First-principles data

AlAs10GaIn8 (Cm) by PBEsol → mixing energy relative to In4AlAs5 and In4GaAs5 in the Imm2 structure 0.221 meV/atom